First-principles data

hybrid DFT (HSE06) predicts that As2 Au3 Na1 Tl2 (#160) has a calculated minimum vertical gap between the valence and conduction bands of 0.48 eV.
hybrid DFT (HSE06) predicts that F6 Rb2 Zr1 (#164) has a calculated minimum vertical gap between the valence and conduction bands of 9.14 eV.
hybrid DFT (HSE06) predicts that Bi2 Ge2 Po1 Te4 (#156) has a calculated minimum vertical gap between the valence and conduction bands of 0.60 eV.
r2SCAN+U predicts that Fe1 Mo1 O4 (#2) has a calculated minimum vertical gap between the valence and conduction bands of 1.32 eV.
r2SCAN+U+rVV10 predicts that Br5 K1 Mn1 Pd1 (#11) has a calculated minimum vertical gap between the valence and conduction bands of 1.12 eV.
r2SCAN0 gives Ca1 F6 Pb1 (#225) a calculated minimum vertical gap between the valence and conduction bands of 7.62 eV, a crystal density of 3.81 g cm⁻³ and a signed distance to the hull of all other phases (positive above) of -11 meV/atom.
hybrid DFT (HSE06) predicts that Cu1 O1 Rb1 (#139) has a calculated minimum vertical gap between the valence and conduction bands of 2.78 eV.
hybrid DFT (HSE06) gives As1 O4 Sb1 (#11) a calculated minimum vertical gap between the valence and conduction bands of 4.91 eV.
hybrid DFT (HSE06) gives monoclinic Na3ScF6 a calculated minimum vertical gap between the valence and conduction bands of 9.32 eV.
hybrid DFT (HSE06) gives Ir1 P1 Se1 (#198) a calculated minimum vertical gap between the valence and conduction bands of 2.75 eV.
DFT (r2SCAN) gives Na2 O6 Sn1 Te1 (#146) a calculated minimum vertical gap between the valence and conduction bands of 3.46 eV.
hybrid DFT (HSE06) gives H2 O2 Zn1 (#36) a calculated minimum vertical gap between the valence and conduction bands of 4.22 eV.
hybrid DFT (HSE06) predicts that Ba2 O1 S1 (#166) has a calculated minimum vertical gap between the valence and conduction bands of 3.21 eV.
hybrid DFT (HSE06) gives Cs2ZrCl4F2 (C2/m) a calculated minimum vertical gap between the valence and conduction bands of 5.13 eV.
HSEsol predicts that Ac1 Se2 Tl1 (#38) has a calculated minimum vertical gap between the valence and conduction bands of 1.27 eV, a crystal density of 8.70 g cm⁻³ and a signed distance to the hull of all other phases (positive above) of 59 meV/atom.
hybrid DFT (HSE06) gives Ba2 Lu2 S5 (#36) a calculated minimum vertical gap between the valence and conduction bands of 2.38 eV.
DFT (r2SCAN) predicts that Br1 K2 La1 S4 (#122) has a calculated minimum vertical gap between the valence and conduction bands of 2.86 eV.
DFT (r2SCAN) predicts that Ga1 O6 Sb1 Sr2 (#87) has a calculated minimum vertical gap between the valence and conduction bands of 2.25 eV.
DFT (r2SCAN) predicts that ordered K0.5Li0.5CaF3 (#26) has a calculated minimum vertical gap between the valence and conduction bands of 7.05 eV.
Measurements on Rb2SiF6 (Fm-3m) find a density of 3.332 g/cm³. hybrid DFT (HSE06) gives cubic Rb2SiF6 a calculated minimum vertical gap between the valence and conduction bands of 9.29 eV, a crystal density of 3.32 g cm⁻³ and a signed distance to the hull of all other phases (positive above) of -84 meV/atom.
hybrid DFT (HSE06) gives CsReCl4 (I4/mcm) a calculated minimum vertical gap between the valence and conduction bands of 3.49 eV.
hybrid DFT (HSE06) predicts that I6 Li1 Rh1 Ru1 (#43) has a calculated minimum vertical gap between the valence and conduction bands of 1.57 eV.
hybrid DFT (HSE06) predicts that Au1 F4 Rb1 (#12) has a calculated minimum vertical gap between the valence and conduction bands of 4.89 eV.
HSE06+D3 gives Ag1 In1 Si1 Te4 (#82) a calculated minimum vertical gap between the valence and conduction bands of 1.83 eV and a crystal density of 6.04 g cm⁻³.
In the lab, Al1 K1 O8 Si3 (microcline, P-1) shows a density of 2.56 g/cm³ (single crystal, 298 K). r2SCAN0 predicts that Al1 K1 O8 Si3 (#8) has a calculated minimum vertical gap between the valence and conduction bands of 8.06 eV, a crystal density of 2.58 g cm⁻³ and a signed distance to the hull of all other phases (positive above) of -14 meV/atom.
hybrid DFT (HSE06) predicts that Au1 Cl4 Tl1 (#140) has a calculated minimum vertical gap between the valence and conduction bands of 1.73 eV.
hybrid DFT (HSE06) gives Ge1 Rb2 Te5 (#140) a calculated minimum vertical gap between the valence and conduction bands of 0.76 eV and a calculated electronic band gap Eg with SOC included of 0.70 eV.
r2SCAN+U predicts that layered LiCoO2 (#166) has a calculated minimum vertical gap between the valence and conduction bands of 2.94 eV.
hybrid DFT (HSE06) predicts that Mn2 Sb2 Sr3 Te2 (#166) has a calculated minimum vertical gap between the valence and conduction bands of 2.06 eV.
hybrid DFT (HSE06) predicts that AuHg3As2Cl (R-3m) has a calculated minimum vertical gap between the valence and conduction bands of 1.75 eV.
hybrid DFT (HSE06) gives Ca2HfZrO6 (P21/c) a calculated minimum vertical gap between the valence and conduction bands of 5.78 eV.
DFT (r2SCAN) predicts that Ba1 Co1 Cu1 O5 Y1 (#99) has a calculated minimum vertical gap between the valence and conduction bands of 0.59 eV.